Crystal; Symmetry; Case; Method; Remark; Result
threefold-coordinated Si atom with one dangling bond and three Si neighbours, near the interface between HfO2 and Si(001); -; 0.7 Å into the Si from interface 2, the lower (001) face of Si against HfO2, total charge 0, reaction: Si-H + NH3 → Si-NH2 + H2; r2SCAN+rVV10; "one path at one site in one model; an end point may not be fully relaxed; more than one step, with one saddle converged; the products have a lower arrangement; not checked against measurements"; energy of the transition state relative to the final state 1.13 eV
Ge dangling-bond centre with two Ge and one Si neighbours near the interface of SiO2 and relaxed Si0.25Ge0.75(001); -; 0.5 Å into the Si0.25Ge0.75 from interface 2, total charge 0, reaction: Ge• + HF → Ge-F + H; RPBE; "one path at one site in one model; not checked against measurements"; reaction energy, ΔE 1.63 eV
gaseous SnMeI3; -; name: triiodo(methyl)tin; binary-encounter-Bethe (BEB) theory on G0W0 levels//ωB97X-D3(BJ); not checked against measurements; electron energy E_max at peak ionization cross section 54 eV
OH/H co-terminated Ge(100)-(2×1), one of each per dimer, OH aligned on one side of the row; -; recoil ejection of GeH from the surface, kick along the outward normal to the group GeH as a whole, which has 3 Ge-Ge bonds to the surface and whose Ge lies 2.12 Å below the highest atom, 1.28 nm² cell at 0 K; r2SCAN; this method missed its lab check on differences between elements' cohesive energies; neutral GeH removal energy at frozen geometry 5.66 eV
2H-MoTe2; -; iridium dopant on a molybdenum site, in the growth that favours it most, with chemical potentials relative to the elements of -0.79 eV for Ir and -0.69 eV for Mo; r2SCAN+rVV10 with HSE06 band edges; not checked against measurements; "ΔEf(q = +1) with the Fermi energy at the VBM 1.23 eV; ΔEf(q = 0) with the Fermi energy at the VBM 1.80 eV; ΔEf(q = -1) with the Fermi energy at the VBM 2.81 eV; ΔEf(q = -2) with the Fermi energy at the VBM 4.16 eV; defect formation energy E^f for a mid-gap Fermi level 1.80 eV"
hydroxylated anatase TiO2 (001) facet with 4.7 singly coordinated OH groups per nm²; -; "surface Ti atom (bonded to 5 O, and to I of the adsorbate; 1.5 Å below the adsorbate-free surface's top heavy atom) beside reacted SiH2I2 (split into H2ISi (on O) and I (on Ti)), coverage 0.78 per nm²"; r2SCAN ΔSCF on r2SCAN+rVV10 geometries; "its lab check passed, but had no case like this; the real surface's full reconstruction is left out; its calibration, in a metal, may not carry over; other products may be lower; less sure for a transition metal in a compound"; Ti 2p3/2 core-level binding energy (CLBE, from the surface's pre-adsorption vacuum level, aligned to one measured peak) 463.06 eV
β-Si3N4(0001) surface terminated with 6.0 NH2 and 6.0 NH per nm²; -; band of the antisymmetric C-H stretch of CH3 bonded to C (2 modes per cell) at the reacting site after the step N-H* + Ru(EtCp)(dmpd) → N-Ru(EtCp)* + Hdmpd (dmpd = 2,4-dimethylpentadienyl), 1.5 nm² cell; rev-vdW-DF2; "not checked against measurements; the product may have lower forms"; IR intensity per cell with the field normal to the surface 7.0 km/mol
sapphire (Al2O3); -; fluorine-carbon pair (F_O–C_O), charge -3, C1 symmetry, local vibrational mode: the highest of 2; PBEsol at r2SCAN's lattice; its lab check passed, but had no case like this; harmonic mode frequency ω (80-site supercell, Brillouin zone sampled at one point) 992 1/cm
gaseous SiH(SH); -; name: hydrido(sulfanyl)silicon; binary-encounter-Bethe (BEB) theory on G0W0 levels//ωB97X-D3(BJ); not checked against measurements; "total EI cross section (10 eV) 0.169 Å²; total EI cross section (12 eV) 0.854 Å²; total EI cross section (15 eV) 2.34 Å²; total EI cross section (20 eV) 4.56 Å²; total EI cross section (30 eV) 7.16 Å²; total EI cross section (50 eV) 8.60 Å²"
HfO2; -; recoiling O atom, monoclinic baddeleyite structure, axes a < b < c, β = 99°, bonded to 3 Hf, 192-atom cell at 0 K, kicked along [0.28 -0.91 -1], 45° from pointing at a bonded neighbour, on a line that passes 0.3 Å from the O atom 2.5 Å ahead, one trajectory after a recoil of 39.1 eV; r2SCAN molecular dynamics; the pseudopotentials are a few % off in the closest collision; "instantaneous KE of the primary recoil (t = 27.53 fs) 0.34 eV; instantaneous KE of the primary recoil (t = 41.39 fs) 0.11 eV; instantaneous KE of the primary recoil (t = 61.7 fs) 0.39 eV; instantaneous KE of the primary recoil (t = 92.96 fs) 1.27 eV; instantaneous KE of the primary recoil (t = 140.1 fs) 0.12 eV; instantaneous KE of the primary recoil (t = 209.31 fs) 0.01 eV"
atomic Br on Si-terminated Mo3Si(110) with 11.8 Si per nm² preadsorbed; -; 1.35 nm² cell; rev-vdW-DF2; the surface itself rearranges; nearest-neighbour Br_ads–Si_surf distance 2.27 Å
Si; Fd-3m, no. 227; substitutional Hf on the Si site at the Lomer dislocation core, Burgers vector 1/2⟨110⟩, line along ⟨110⟩, glide plane (001), core structure: 5/7 ring, one defect per 15.4 Å of line; HSE06 on r2SCAN geometries; "not checked against measurements; the crystal between the cell's cores is strongly sheared"; "lowest-formation-energy charge state in the dislocation core, EF at midgap 0.00 e; equilibrium charge state q in the bulk for EF = E_VBM + Eg/2 0.00 e"
a-ZrO2-coated a-SiO2; -; "O vacancy (charge +2; 0.3 Å into the amorphous ZrO2 from the interface; nearest its centre are O at 1.5 Å, Zr at 2.0 Å and Si at 2.1 Å) in a stack"; PBEsol on HSE06 geometries; "atoms' shifts narrowly missed their lab check; one small model of the interface; includes a wider rearrangement of the stack; atoms move off their sites"; "defect-induced O 1s core-level binding-energy shift without final-state effects, for an individual atom 3.4 Å from the defect centre 0.16 eV; defect-induced O 1s core-level binding-energy shift without final-state effects, for an individual atom 3.5 Å from the defect centre 1.21 eV; defect-induced Zr 3d core-level binding-energy shift without final-state effects, for an individual atom 3.6 Å from the defect centre 0.24 eV; defect-induced O 1s core-level binding-energy shift without final-state effects, for an individual atom 3.6 Å from the defect centre 0.55 eV; defect-induced Zr 3d core-level binding-energy shift without final-state effects, for an individual atom 3.8 Å from the defect centre 0.32 eV"
a free-standing (011) film of 8 cation layers cut from non-polar orthorhombic (Pbcn) Hf0.5Zr0.5O2; -; indexed on a 4.9 × 5.7 × 5.2 Å cell, Hf and Zr in alternate planes, with 3 H2O taken up on each face per 38 Å² cell; r2SCAN+rVV10; "not checked against measurements; sensitive to the arrangement of H"; "mean cation–anion bond length in cation layer 1 (numbered from the higher-vacuum-level side) 2.085 Å; mean cation–anion bond length in cation layer 2 (numbered from the higher-vacuum-level side) 2.088 Å; mean cation–anion bond length in cation layer 3 (numbered from the higher-vacuum-level side) 2.090 Å; mean cation–anion bond length in cation layer 4 (numbered from the higher-vacuum-level side) 2.089 Å; mean cation–anion bond length in cation layer 5 (numbered from the higher-vacuum-level side) 2.089 Å; mean cation–anion bond length in cation layer 6 (numbered from the higher-vacuum-level side) 2.090 Å"
2H-WS2:I (P63/mmc, 6.25% S-site substitution, [I] = 2.3×10²¹ cm⁻³); -; bulk layered crystal, periodic array of neutral dopants, at the undoped r2SCAN+rVV10 lattice, no spin-orbit coupling; TASK on r2SCAN+rVV10 geometries; not checked against measurements; "doping-induced shift of the lowest level of the split conduction band edge -0.545 eV; lowest-sublevel spectral weight of the split conduction band minimum (CBM) 26 %; change in energy on doping of the second-lowest level arising from the conduction band edge splitting -0.153 eV; spectral weight of the second-lowest CBM-derived level 55 %"
the aqueous cleavage of the Si-Si bond of SiH2F-SiH3 (a cluster model of silicon) by water (helped by H3PO4); -; 3 further explicit waters, etchant at 1 mol/L, an alternative to the lowest path found, associative path; PBE0-D3(BJ)/SMD//B3LYP-D4; this method missed its lab check; maximum Gibbs energy rise from the reactants or any minimum to a later transition state at 25 °C 101.7 kJ/mol
amorphous Ga-Zn mixed oxide with a molar Ga-to-Zn ratio of 2:1; -; O atom (bonded to 2 Ga at 1.83 to 1.86 Å), defect-free, quenched sample 6; r2SCAN with semicore states; "such values missed their lab check; a learned potential made the glass"; ¹⁷O C_Q -3.79 MHz
first TS of HF2⁻ cleaving the Si–N bond of Si(CH3)2(NH2)–NHSiH3, a SiCN cluster, with NH4⁺ present, in aqueous solution; -; "3 further explicit waters, etchant at 1 mol/L, its parts already together, associative path; at this point: Si-F forms"; B3LYP-D4/C-PCM; -; "Si(central)–N(leaving) bond length 1.713 Å; magnitude of the imaginary frequency ν‡ 61 1/cm; forming Si–F bond distance 2.563 Å; forming bond–leaving group bond angle 80 degrees"
α-AlF3(01-12) with a single AlF3 ad-unit; -; ligand transfer F* + NbCl5 → Cl* + NbFCl4, which hands Cl to the added Al atom (originally bonded to 5 F), 1.92 nm² cell; RPBE//r2SCAN+rVV10; not checked against measurements; "relative energy of the most stable bound configuration found, referenced to the separated reactants -0.24 eV; ΔE_rxn from the most strongly bound state found to the separated products 0.29 eV"
(2×1)-reconstructed Si0.5Ge0.5(100) surface with each dimer atom terminated by one hydrogen atom; -; etch step (*Ge)(*Si)(*SiH)GeF + HF(g) + H2O(g) → (*Ge)(*Si)GeF2 + *SiH2 + H2O(g) (HF breaking the Ge-Si dimer bond, with H2O as the proton's relay), at the Ge that starts bonded to F at 1.77, Si at 2.40, Si at 2.46 and Ge at 2.44 Å, whose 2.46 Å bond breaks, 1.22 nm² cell; r2SCAN+rVV10; one random arrangement of the alloy; "change in outward dipole moment per cell from the initial surface to the transition state 0.38 e Å; Hirshfeld charge on the reacting Ge atom at the transition state 0.27 e; Hirshfeld charge on the reacting Si atom at the transition state -0.06 e; Hirshfeld charge on the reacting F atom at the transition state -0.17 e; Hirshfeld charge on the reacting O atom at the transition state -0.11 e; Δμ per cell along the outward normal (final minus initial surface, any gaseous product removed) -0.04 e Å"
amorphous GeS2 network; -; reaction S-S + HBr → S-Br + H-S of one molecule with one S-S bond, at one 2.06 Å bond picked as typical, with the attacked S bonded to 1 S and 1 Ge, and the leaving S to 1 S and 1 Ge at an angle of 94° to the bond, in the product; r2SCAN+rVV10; a learned potential made the glass; "d(S_attacked–S_leaving) 2.85 Å; r(S_attacked–Br_molecule) 2.25 Å; r(Br_mol···H_transferred) 5.27 Å; distance between the leaving S and the transferred H 1.35 Å"
monoclinic ZrO2; P21/c; Cr on Zr's site, charge 0, spin 1, about C1 symmetry, nucleus: O with 1 Cr at 2.02 Å and 3 Zr at 2.19 to 2.30 Å, 2.02 Å from the atom with the most spin; r2SCAN on HSE06 geometries; in a test radical the isotropic part was over 25% off the all-electron value; "isotropic hyperfine interaction with the oxygen-17 nucleus 0.72 MHz; ¹⁷O dipolar hyperfine coupling T (A∥ = a_iso + 2T) 2.40 MHz"
amorphous In-Ga-Zn oxide (In:Ga:Zn = 1:2:1); -; O atom (neighbours Ga at 1.83 Å (which has 4 O), Ga at 1.95 Å (6 O), Zn at 1.98 Å (5 O)), defect-free, quenched sample 8, 1 eV broadening, energy scale calibrated to ZnO's measured peak; LAK with a full core hole on r2SCAN geometries; "such values missed their lab check; a learned potential made the glass"; "photon energy at which the O K-edge absorption cross section first reaches 0.25 Mb 531.57 eV; center of mass of the O K-edge XAS spectrum between 528 and 548 eV 538.90 eV; O K-edge NEXAFS peak position (1st of 3) 535.0 eV; absorption peak position E_peak at the O K edge (peak 2 of 3) 539.5 eV; O K-edge XAS peak energy E_peak (3rd of 3) 547.3 eV"
HCOOH(ads) → CHOH(ads) + O(ads) on Ru(0001) with 1.3 nm⁻² of preadsorbed 2,3-dimethylbutadiene; -; 1.59 nm² cell, dmbd: 2,3-dimethylbutadiene; harmonic transition-state theory on optB88-vdW//rev-vdW-DF2; "the same calculation in rev-vdW-DF2 missed its lab check on clean surfaces' barriers; any barrier to entering the layer is left out"; log10 of the unblocked reaction probability per gas-surface encounter at 300 °C (no blocking by the layer) -2.4